the reaction CCHCHCHC(C)CHC* → CCHC(C)CHCHCC* + H* on Ru(0001) precovered with 3.9 CO per nm², 1.02 nm² cell by optB88-vdW//rev-vdW-DF2 (remark: not checked against measurements) -> reaction energy at infinite separation of the adsorbed species 0.64 eV
cyclo[C(CHCH2)CHCHCHCH](ads) + O(ads) → cyclo[C(CHCH)CHCHCHCH](ads) + OH(ads) on Mo(110) by rev-vdW-DF2 (remark: not checked against measurements) -> reaction energy at infinite separation of the adsorbed species 0.73 eV
low-cristobalite SiO2(101) with 4.9 single silanol groups per square nanometre, reaction O-Hf(MeCp)2(OMe)* → O-HfH(MeCp)2* + H2C=O (β-hydride elimination; following O-H* + Hf(MeCp)2Me(OMe) → O-Hf(MeCp)2(OMe)* + CH4; the grafted Hf is bonded to one O of the surface), 1.63 nm² supercell by rev-vdW-DF2//r2SCAN+rVV10 (remark: not checked against measurements) -> reaction energy to the separated products 2.41 eV, E_rxn, adsorbed final state, no desorption 2.21 eV, desorption energy of the gas-phase product 0.20 eV